DFT results

Formula; Case; Method; Remark; Result
clean monoclinic HfO2(-111) surface; "F atom (in F3Si; bonded to Si, and to Hf of the surface) of reacted SiF4 (split into F3Si (on Hf and O) and F (on Hf)), adsorbed at a surface density of 0.76 × 10¹⁴ per cm²"; HSE06 ΔSCF on r2SCAN+rVV10 geometries; "not checked against measurements; other products may be lower"; F 1s binding energy shift relative to F bonded to Si in gas-phase SiF4 -1.55 eV
α-cristobalite SiO2(101) with 4.9 single silanols per nm²; "F atom (bonded to Zr; one of 4 alike) of intact adsorbed ZrF4, coverage 0.61 per nm²"; HSE06 ΔSCF on r2SCAN+rVV10 geometries; not checked against measurements; F 1s binding energy shift relative to F bonded to Zr in gas-phase ZrF4 -1.54 eV
bare Cu(111); F atom (bonded to Al, and to Cu of the surface) of intact adsorbed AlMe2F, coverage 1.14 per nm²; r2SCAN ΔSCF on r2SCAN+rVV10 geometries; not checked against measurements; "core-level F 1s binding-energy shift (relative to F bonded to Al in gaseous AlMe2F, after adding the adsorbate-free surface's work function) -2.31 eV; initial-state part of the F 1s shift (relative to F bonded to Al in gaseous AlMe2F, after adding the adsorbate-free surface's work function) 0.78 eV; final-state (screening) part of the F 1s shift (relative to F bonded to Al in gaseous AlMe2F, after adding the adsorbate-free surface's work function) -3.09 eV"
clean α-Al2O3(0001) slab; "F atom (bonded to C; one of 2 alike) of intact adsorbed CHF3, adsorbed at a surface density of 0.73 × 10¹⁴ per cm²"; r2SCAN ΔSCF on r2SCAN+rVV10 geometries; not checked against measurements; "F 1s binding energy shift relative to F bonded to C in gas-phase CHF3 -0.15 eV; initial-state component of the F 1s binding energy shift with respect to F bound to C in gaseous CHF3 0.91 eV; F 1s BE shift due to final-state effects, referenced to F bound to C in CHF3 vapor -1.06 eV"
bare RuAl (110) substrate; F atom (bonded to Al of the surface) of reacted SF4 (split into FS (on Ru), F (on Al) and 2 × F (on Al and Ru)), adsorbed at a surface density of 1.00 × 10¹⁴ per cm²; RPBE ΔSCF on r2SCAN+rVV10 geometries; "not checked against measurements; other products may be lower"; ΔEB(F 1s) vs. the mean for inequivalent S-bound F in SF4(g) after adding the work function Φ of the adsorbate-free surface -5.16 eV
TiN(111) covered by 2/3 ML O + 1/3 ML OH, both on the N sites that continue the bulk lattice; "F atom (in C4HF5, which has no bond to the surface; bonded to C; F-C 1.34 Å) of reacted hexafluorobutadiene (split into C4HF5 (with H from the slab, with no bond to the surface) and HF (with H from the slab, with no bond to the surface)), adsorbed at a surface density of 1.08 × 10¹⁴ per cm²"; RPBE ΔSCF on r2SCAN+rVV10 geometries; "not checked against measurements; an idealized termination; other products may be lower; a charge-transfer final state, so the main line may lie higher"; F 1s XPS chemical shift from F in the 1.35 Å F–C bond of gas-phase C4F6 (work function of the adsorbate-free surface added) -2.91 eV
bare Ir(111); "F atom (bonded to C; one of 3 alike) of intact adsorbed CF3COOH, coverage 0.98 per nm²"; PBEsol ΔSCF on r2SCAN+rVV10 geometries; not checked against measurements; F 1s core-level shift (CLS) from F bound to C in gas-phase CF3COOH after conversion to the vacuum scale by adding the adsorbate-free surface's work function -2.04 eV
bare W(110); F atom (bonded to 2 W of the surface) of reacted ClF3 (split into Cl (on W) and 3 × F (on W)), coverage 0.88 per nm²; r2SCAN ΔSCF on r2SCAN+rVV10 geometries; "not checked against measurements; other products may be lower"; "ΔEB(F 1s) vs. the mean for inequivalent Cl-bound F in ClF3(g) after adding the work function Φ of the adsorbate-free surface -3.78 eV; initial-state part of the F 1s shift (relative to F bonded to Cl in gaseous ClF3, the mean over its unlike such atoms, after adding the adsorbate-free surface's work function) -0.64 eV; final-state (screening) part of the F 1s shift (relative to F bonded to Cl in gaseous ClF3, the mean over its unlike such atoms, after adding the adsorbate-free surface's work function) -3.14 eV"